GGA-PBEsol predicts that Co3Ag4Cu [No. 10] has a net magnetization of 0.62 μ_B/atom.

TASK predicts that MgVO3 [No. 63] (+2.4% biaxial strain in the (100) plane, other dimensions held) has a net magnetization of 0.20 μ_B/atom.

DFT-LDA gives Ru4IrCo [P3m1] (-0.8% uniaxial strain along [11-20]) a net magnetization of 0.18 μ_B/atom.

GGA-PBEsol predicts that Ta4CrFe3 [I4/mmm] has a net magnetization of 0.21 μ_B/atom.

WC gives MnPd2 [No. 69] a net magnetization of 0.00 μ_B/atom.

PBEsol+U predicts that CrVF6 [No. 148] has a net magnetization of 0.62 μ_B/atom.

r2SCAN meta-GGA predicts that WCo4Pt [No. 216] has a net magnetization of 1.04 μ_B/atom.

HSE06 hybrid DFT gives CaCu3O4 [No. 65] (-0.5% uniaxial strain along [010]) (remark: doubtful) a net magnetization of 0.12 μ_B/atom.